{"formula": "Ag2ZnSiSe4", "sg": "P1", "xc": "MACE-MPA-0+D3(BJ) (machine-learned potential)", "VRH shear modulus G [GPa]": 12.00, "VRH Young's modulus [GPa]": 32.45, "highest Γ-point phonon frequency of the simulation cell [cm-1]": 424.7, "energy relative to the I-4 ordering [meV atom⁻¹]": 41.62, "Poisson's ratio (Voigt–Reuss–Hill average)": 0.352, "polycrystalline P-wave velocity [km s⁻¹]": 3.062}
{"formula": "fluorite-type O2Sn", "xc": "LDA", "VRH shear modulus G [GPa]": 70.82, "VRH Young's modulus [GPa]": 192.3, "C11 [GPa]": 539.0, "C44 [GPa]": 21.97, "measured": "O2Sn (P42/mnm): Young's modulus 233 GPa; O2Sn (cassiterite (rutile structure), P42/mnm): shear modulus 101.8 GPa (298 K, isotropic average)"}
{"formula": "Si7Sn", "sg": "Pm", "xc": "r2SCAN", "VRH shear modulus G [GPa]": 59.27, "VRH Young's modulus [GPa]": 144.7, "Poisson's ratio (Voigt–Reuss–Hill average)": 0.221, "Vickers hardness (empirical model) [GPa]": 8.950, "polycrystalline P-wave velocity [km s⁻¹]": 7.410, "S-wave velocity of the polycrystalline material [km s⁻¹]": 4.436}
{"formula": "Sn4C3Ge", "sg": "Amm2", "xc": "PET-MAD-S 1.6 (machine-learned potential)", "VRH shear modulus G [GPa]": 45.03, "VRH Young's modulus [GPa]": 116.5, "Poisson's ratio (Voigt–Reuss–Hill average)": 0.294, "Vickers hardness (empirical model) [GPa]": 6.799, "polycrystalline P-wave velocity [km s⁻¹]": 4.910, "S-wave velocity of the polycrystalline material [km s⁻¹]": 2.651}